Computed values

1. Cu₂O(100) with 5.6×10¹⁴ cm⁻² bridging OH (copper native oxide model), reaction O-H* + RuO4 → O-RuO3(OH)*, at a gas pressure of 10 Pa, in a 1.43 nm² simulation cell: transition-state theory on optB88-vdW//r2SCAN+rVV10 (remark: r2SCAN+rVV10 missed its lab check on sticking probabilities; a lower path may exist; a structure isn't fully relaxed; an electron probably moves on adsorption; its electronic state is in doubt; the path was followed in a higher electronic state; the product can fall back, so it assumes a further step that takes 1 s) log10 of the net rate per site in s⁻¹, ignoring competing reactions (150 °C) -5.5, log10 of the net rate per site in s⁻¹, ignoring competing reactions (250 °C) -4.7, log10 of the net rate per site in s⁻¹, ignoring competing reactions (350 °C) -4.3, log10 of the net rate per site in s⁻¹, ignoring competing reactions (450 °C) -4.7
2. XeF₂/hydroxylated m-HfO₂(1̄11), OH density 2.3 nm⁻² terminal and 2.3 nm⁻² bridging, molecular adsorption, coverage 0.76 nm⁻²: ωB97M-V//r2SCAN+rVV10 (remark: not checked against measurements; at best metastable, as a reacted form is lower in r2SCAN+rVV10) adsorption energy (negative if bound) -1.11 eV